Calculated properties

With r2SCAN + SOC, we obtain for SrNb2O4 (Pbcm) an intrinsic σ/τ at 600 K of 1.8e-05 ×10¹⁸ per Ω m s.

Calculations on LaYFe2Si2 (P4mm, #99) with r²SCAN yield a mean Fe spin moment together with the spin it induces in its surroundings of 1.35 Bohr magnetons.

Calculations on amorphous Nb1O1.82N0.45 on monolayer MoSe2 with r²SCAN (remark: a learned potential made the glass; this method failed its lab check) yield a gate insulator density ρ_ins of 4.174 g/cc and an insulator's high-frequency relative permittivity ε∞ of 5.049.

With r²SCAN, we obtain for the 197Au Mössbauer resonance in Sc4Pd2AuIn (R-3m, #166) a Mössbauer quadrupole splitting of gold of 0.67 mm/s, a principal EFG component Vzz at the Au site of 6.36 ×10²¹ V/m² and an EFG asymmetry parameter η at the Au site of 0.00.